{"formula": "(101) surface of α-cristobalite SiO2 with a single-silanol density of 4.9 nm⁻²", "case": "etch step (*O)3Si(CF3) + HF(g) + H2O(g) → (*O)2SiF(CF3) + *OH + H2O(g) (HF breaking the Si-O back bond, with H2O as the proton's relay), simulation box with 1.63 nm² in-plane area", "xc": "r2SCAN+rVV10", "remark": "the saddle may be that of another motion; charges from the smooth valence density", "Bader charge of the reacting Si atom at the transition state [e]": 3.14, "Bader charge of the reacting F atom at the transition state [e]": -0.83}